Calculations on NaTlI<sub>2</sub> (#140) with r²SCAN+rVV10 yield a magnetic moment of 0.00 Bohr magnetons per atom.

Calculations on Gd2Cr3Pt15 (R-3m) with DFT-r2SCAN yield a magnetic moment of 0.00 Bohr magnetons per atom.

Calculations on Li<sub>9</sub>Ti<sub>2</sub>Ag<sub>7</sub> (#99) with DFT-r2SCAN yield a magnetic moment of 0.00 Bohr magnetons per atom.

Calculations on Gd15YO20Se4 (Pm) with DFT-r2SCAN yield a magnetic moment of 0.00 Bohr magnetons per atom.